compound & space group & case & functional & PL FWHM (300 K, electron capture, initial charge +1) [eV] \\
\hline
ordered AlSb$_{0.125}$As$_{0.875}$ & F-43m & Bi atom occupying an Al lattice site, ordered alloy, 16e site, CN = 4 (As), mean bond 2.48 Å & DD-RSH-CAM & 0.22 \\